Simulation summary

formula  system  method  remark  result
aqueous equilibrium [Hg(CH3N5)(OH)(H2O)2]⁺ + CH2N5⁻ ⇌ [Hg(CH2N5)2(H2O)3]  ligand, in any protonation state: 5-aminotetrazolate  PBE0-D3(BJ)/SMD//B3LYP-D4 with 12 explicit outer waters  the same calculation in ωB97M-V/SMD missed its lab check; the method's mean absolute error on like measurements is 3.3 log units  log10 of the binding constant at 25 °C 8.7
the aqueous equilibrium [Pt(C2H7NO)(H2O)2]²⁺ + C2H7NO ⇌ [Pt(C2H7NO)2]²⁺ + 2 H2O  ligand, in any protonation state: ethanolamine  LC-ωPBE-D3(BJ)/SMD//B3LYP-D4 with no outer waters  the same calculation in ωB97M-V/SMD missed its lab check; the method's mean absolute error on like measurements is 10.4 log units  log10 of the binding constant at 25 °C 18.4
reaction [Mn(H2O)6]³⁺ + C5H7O2⁻ ⇌ [Mn(C5H7O2)(H2O)4]²⁺ + 2 H2O in aqueous solution  ligand, in any protonation state: acetylacetonate  ωB97M-V/SMD//B3LYP-D4 with no outer waters  this method missed its lab check; the method's mean absolute error on like measurements is 9.3 log units  log10 of the binding constant at 25 °C 33.0; standard Gibbs energy of reaction at 25 °C -188.6 kJ/mol
the aqueous equilibrium [Ti(H2O)6]³⁺ + C2H6O7P2²⁻ ⇌ [Ti(C2H6O7P2)(H2O)4]⁺ + 2 H2O  ligand, in any protonation state: 1-hydroxyethane-1,1-diphosphonate  ωB97M-V/C-PCM//B3LYP-D4 with no outer waters  the same calculation in ωB97M-V/SMD missed its lab check  log10 of the binding constant at 25 °C 37.4
complexation equilibrium [Co(H2O)6]²⁺ + C4H5NO4²⁻ ⇌ [Co(C4H5NO4)(H2O)3] + 3 H2O in water  ligand, in any protonation state: L-aspartate  r2SCAN-D4/SMD//B3LYP-D4 with no outer waters  the same calculation in ωB97M-V/SMD missed its lab check; the method's mean absolute error on like measurements is 10.1 log units  log10 of the binding constant at 25 °C 20.9
aqueous complexation of [Cu(H2O)6]²⁺ by C6H6NO6³⁻ yielding [Cu(C6H6NO6)(H2O)2]⁻ plus 4 H2O  ligand, in any protonation state: nitrilotriacetate  PBE0-D3(BJ)/SMD//B3LYP-D4 with 12 explicit outer waters  the same calculation in ωB97M-V/SMD missed its lab check; the method's mean absolute error on like measurements is 3.3 log units  log10 of the binding constant at 25 °C 23.3
ligand substitution [In(H2PO4)2(H2O)4]⁺ + H2PO4⁻ → [In(H2PO4)3(H2O)3] + H2O in aqueous solution  ligand, in any protonation state: phosphate  PBE0-D3(BJ)/SMD//B3LYP-D4 with 12 explicit outer waters  the same calculation in ωB97M-V/SMD missed its lab check; the method's mean absolute error on like measurements is 3.3 log units  log10 of the binding constant at 25 °C -0.4
ligand substitution [Pb(H2PO4)(H2O)4]⁺ + H2PO4⁻ → [Pb(H2PO4)2(H2O)3] + H2O in aqueous solution  ligand, in any protonation state: phosphate  r2SCAN-D4/SMD//B3LYP-D4 with no outer waters  the same calculation in ωB97M-V/SMD missed its lab check; the method's mean absolute error on like measurements is 10.1 log units  log10 of the binding constant at 25 °C 8.0
formation of [Cr(C2H7NO)(C2H8NO)(OH)(H2O)2]³⁺ from [Cr(C2H8NO)(OH)(H2O)4]³⁺ and C2H7NO in aqueous solution with release of 2 H2O  ligand, in any protonation state: ethanolamine  ωB97M-V/SMD//B3LYP-D4 with 12 explicit outer waters  this method missed its lab check; the method's mean absolute error on like measurements is 2.5 log units  log10 of the binding constant at 25 °C 6.2; standard Gibbs energy of reaction at 25 °C -35.3 kJ/mol
reaction [Hg(H2O)6]²⁺ + C6H5N3 ⇌ [Hg(C6H5N3)(H2O)5]²⁺ + H2O in aqueous solution  ligand, in any protonation state: benzotriazole  PBE0-D3(BJ)/SMD//B3LYP-D4 with no outer waters  the same calculation in ωB97M-V/SMD missed its lab check; the method's mean absolute error on like measurements is 10.0 log units  log10 of the binding constant at 25 °C 3.4
[Ce(H2O)8]³⁺(aq) + NO2⁻(aq) ⇌ [Ce(NO2)(H2O)7]²⁺(aq) + H2O  ligand, in any protonation state: nitrite  r2SCAN-D4/SMD//B3LYP-D4 with 12 explicit outer waters  the same calculation in ωB97M-V/SMD missed its lab check; the method's mean absolute error on like measurements is 2.9 log units; Ce's f orbital was held fixed, which can move it by several kJ/mol  log10 of the binding constant at 25 °C 4.8
the aqueous equilibrium [Hg(H2O)6]²⁺ + C5H7O2⁻ ⇌ [Hg(C5H7O2)(H2O)3]⁺ + 3 H2O  ligand, in any protonation state: acetylacetonate  PBE0-D3(BJ)/SMD//B3LYP-D4 with 12 explicit outer waters  the same calculation in ωB97M-V/SMD missed its lab check; the method's mean absolute error on like measurements is 3.3 log units  log10 of the binding constant at 25 °C 15.5
the aqueous equilibrium [La(C2H4NO2)(H2O)8]²⁺ + C2H4NO2⁻ ⇌ [La(C2H4NO2)2(H2O)5]⁺ + 3 H2O  ligand, in any protonation state: glycinate  ωB97M-V/SMD//B3LYP-D4 with 12 explicit outer waters  this method missed its lab check; the method's mean absolute error on like measurements is 2.5 log units  log10 of the binding constant at 25 °C 2.5; standard Gibbs energy of reaction at 25 °C -14.1 kJ/mol
binding of C2O4²⁻ to [Mn(C2O4)(H2O)4] in water to give [Mn(C2O4)2(H2O)2]²⁻ and 2 H2O  ligand, in any protonation state: oxalate  r2SCAN-D4/SMD//B3LYP-D4 with 12 explicit outer waters  the same calculation in ωB97M-V/SMD missed its lab check; the method's mean absolute error on like measurements is 2.9 log units  log10 of the binding constant at 25 °C 2.7
ligand substitution [Ga(C2H3O2)2(H2O)4]⁺ + C2H3O2⁻ → [Ga(C2H3O2)3(H2O)3] + H2O in aqueous solution  ligand, in any protonation state: acetate  ωB97M-V/SMD//B3LYP-D4 with no outer waters  this method missed its lab check; the method's mean absolute error on like measurements is 9.3 log units  log10 of the binding constant at 25 °C 9.5; standard Gibbs energy of reaction at 25 °C -54.0 kJ/mol
ligand substitution [Mn(CH2N5)(H2O)5]⁺ + CH2N5⁻ → [Mn(CH2N5)2(H2O)4] + H2O in aqueous solution  ligand, in any protonation state: 5-aminotetrazolate  r2SCAN-D4/SMD//B3LYP-D4 with 12 explicit outer waters  the same calculation in ωB97M-V/SMD missed its lab check; the method's mean absolute error on like measurements is 2.9 log units  log10 of the binding constant at 25 °C 1.6
ligand substitution [Sn(C2H4O2)(OH)(H2O)2]⁺ + C2H3O2⁻ → [Sn(C2H3O2)2(H2O)2] + H2O in aqueous solution  ligand, in any protonation state: acetate  ωB97M-V/C-PCM//B3LYP-D4 with no outer waters  the same calculation in ωB97M-V/SMD missed its lab check  log10 of the binding constant at 25 °C 14.3
[Cu(C6H4N3)(H2O)](aq) + C6H4N3⁻(aq) ⇌ [Cu(C6H4N3)2]⁻(aq) + H2O  ligand, in any protonation state: benzotriazole  LC-ωPBE-D3(BJ)/SMD//B3LYP-D4 with no outer waters  the same calculation in ωB97M-V/SMD missed its lab check; the method's mean absolute error on like measurements is 10.4 log units  log10 of the binding constant at 25 °C 10.8
the aqueous equilibrium [Ti(H2O)6]³⁺ + C2H3O2⁻ ⇌ [Ti(C2H3O2)(H2O)5]²⁺ + H2O  ligand, in any protonation state: acetate  PBE0-D3(BJ)/SMD//B3LYP-D4 with 12 explicit outer waters  the same calculation in ωB97M-V/SMD missed its lab check; the method's mean absolute error on like measurements is 3.3 log units  log10 of the binding constant at 25 °C 2.6
[Au(C3H3O4)(OH)(H2O)2]⁺(aq) + C3H2O4²⁻(aq) ⇌ [Au(C3H2O4)2]⁻(aq) + 3 H2O  ligand, in any protonation state: malonate  ωB97M-V/SMD//B3LYP-D4 with 12 explicit outer waters  this method missed its lab check; the method's mean absolute error on like measurements is 2.5 log units  log10 of the binding constant at 25 °C 7.4; standard Gibbs energy of reaction at 25 °C -42.2 kJ/mol
[Co(C3H4N2)(H2O)5]³⁺(aq) + C3H4N2(aq) ⇌ [Co(C3H4N2)2(H2O)4]³⁺(aq) + H2O  ligand, in any protonation state: pyrazole  r2SCAN-D4/SMD//B3LYP-D4 with no outer waters  the same calculation in ωB97M-V/SMD missed its lab check; the method's mean absolute error on like measurements is 10.1 log units  log10 of the binding constant at 25 °C 7.6
aqueous equilibrium [Ag(C3H2O4)(H2O)]⁻ + C3H2O4²⁻ ⇌ [Ag(C3H2O4)2]³⁻ + H2O  ligand, in any protonation state: malonate  ωB97M-V/SMD//B3LYP-D4 with 12 explicit outer waters  this method missed its lab check; the method's mean absolute error on like measurements is 2.5 log units  log10 of the binding constant at 25 °C -5.3; standard Gibbs energy of reaction at 25 °C 30.2 kJ/mol
the aqueous equilibrium [Pt(C2O4)(H2O)2] + C2O4²⁻ ⇌ [Pt(C2O4)2]²⁻ + 2 H2O  ligand, in any protonation state: oxalate  ωB97M-V/SMD//B3LYP-D4 with 12 explicit outer waters plus a DLPNO-CCSD(T) correction found without them  the same calculation in ωB97M-V/SMD missed its lab check; the method's mean absolute error on like measurements is 2.3 log units  log10 of the binding constant at 25 °C 5.6
[Fe(C3H4N2)2(H2O)4]³⁺(aq) + C3H4N2(aq) ⇌ [Fe(C3H4N2)3(H2O)3]³⁺(aq) + H2O  ligand, in any protonation state: imidazole  ωB97M-V/SMD//B3LYP-D4 with 12 explicit outer waters  this method missed its lab check; the method's mean absolute error on like measurements is 2.5 log units  log10 of the binding constant at 25 °C 1.4; standard Gibbs energy of reaction at 25 °C -8.0 kJ/mol